Calculated properties

MoGe2 [P6222] | r2SCAN meta-GGA | bulk modulus K 176 GPa
Ru2PtAl3 [Cmmm] | DFT (PBEsol) | bulk modulus K 218 GPa
Ca2BiTaO6 [No. 12] | MACE-MPA-0 (machine-learned potential) | bulk modulus K 133 GPa
Ni2Pt7 [No. 69] | DFT (PBEsol) | bulk modulus K 270 GPa
MgScBi [P4/nmm] | SG4 | bulk modulus K 48 GPa
In3PAs2 [No. 164] | DFT (PBEsol) | bulk modulus K 75 GPa
Rb2PdNiH6 [No. 164], lattice parameters set to K2PdNiH6 values | MACE-MPA-0 (machine-learned potential) | bulk modulus K 43 GPa
CaAlNO [No. 29] | SevenNet-l3i5 (machine-learned potential) | bulk modulus K 119 GPa
La2AgPb [Fm-3m] | optB86b-vdW | bulk modulus K 55 GPa
InScN2 [Pmc21] | r2SCAN meta-GGA | bulk modulus K 142 GPa
SbNi2GaO6 [R3] | MACE-MPA-0 (machine-learned potential) | bulk modulus K 186 GPa
Y2IrCo [No. 123] | PET-OMat-S (machine-learned potential) | bulk modulus K 108 GPa
In5AlAs4Sb2 [No. 156] | DFT (PBEsol) | bulk modulus K 52 GPa
TiCr2Pt9 [No. 123] | r2SCAN meta-GGA | bulk modulus K 245 GPa
Cs2PdF3Cl [No. 38] | PET-MAD-S 1.6 (machine-learned potential) | bulk modulus K 19 GPa
Nb2CSe2 [R-3m], started as R-3m | rVV10 | bulk modulus K 68 GPa
RuRh3Al4 [No. 123] | MACE-MPA-0 (machine-learned potential) | bulk modulus K 209 GPa
ScAuPd [P4/mmm] | r2SCAN meta-GGA | bulk modulus K 133 GPa
HfTaMn2 [No. 141] | PET-OMat-S (machine-learned potential) | bulk modulus K 184 GPa
Cd3Hg3S2Te4 [No. 6] | Stillinger-Weber (force field) | bulk modulus K 48 GPa
VPd6In [No. 123] | MACE-MPA-0 (machine-learned potential) | bulk modulus K 155 GPa
cubic perovskite CsZnF3 | MACE-MPA-0 (machine-learned potential) | bulk modulus K 60 GPa
KLiAuAs [No. 160] | MACE-MPA-0 (machine-learned potential) | bulk modulus K 30 GPa
Ba2Lu2O5 [C2/m] | MACE-MPA-0 (machine-learned potential) | bulk modulus K 53 GPa
Mn2NiGaN [No. 123] | DFT (PBEsol) | bulk modulus K 220 GPa
Hf2W [No. 12] | DFT (PBEsol) | bulk modulus K 147 GPa
CrAl3 [I4/mmm] | HSE06 hybrid DFT | bulk modulus K 90 GPa
AuCu5 [No. 189] | r2SCAN meta-GGA | bulk modulus K 159 GPa
Hf2PdZn [No. 225] | r2SCAN meta-GGA | bulk modulus K 142 GPa
CaS2 [No. 15] | MACE-MPA-0 (machine-learned potential) | bulk modulus K 47 GPa
Zr2V2C3N [No. 166] | PET-MAD-S 1.6 (machine-learned potential) | bulk modulus K 237 GPa
In3GaSb4 [P4/mmm] | PET-MAD-S 1.6 (machine-learned potential) | bulk modulus K 53 GPa